Calculated properties

Crystal	Space group	System	measured	Method	Vacuum work function [eV]
Ru	-	(101̄0) surface, thickness t = 9.3 Å	work function = 4.6 eV (single crystal, (10-10) face, recommended from several methods)	DFT (LDA)	5.10
W₂Mo	No. 164	(101̄0) surface, thickness t = 15.4 Å	-	DFT-PBE	3.84